Q: What does r2SCAN give for Zr at the Σ13 (510)[001] symmetric tilt grain boundary in bcc Mo (substituting for Mo 1.6 Å from the boundary plane, one solute atom per 0.76 nm²) (remark: this method missed its lab check)?
A: The segregation energy ΔE<sub>seg</sub> from a bulk Mo substitutional site (negative if bound) is -0.13 eV.